{"formula": "D019 MoIr₃", "case": "substitutional yttrium impurity at the iridium site (Y(Ir)), 1 in 18", "xc": "DFT (r2SCAN)", "lattice constant a [Å]": 5.549, "lattice parameter c [Å]": 4.439, "average bond length at the dopant site (12 nearest neighbors) [Å]": 2.825, "ΔV/V (per-atom volumes) [%]": 2.861}
{"formula": "Cd3Se2Te", "sg": "Fdd2", "xc": "DFT (r2SCAN)", "lattice constant a [Å]": 8.875, "b lattice parameter [Å]": 26.62, "lattice parameter c [Å]": 12.54}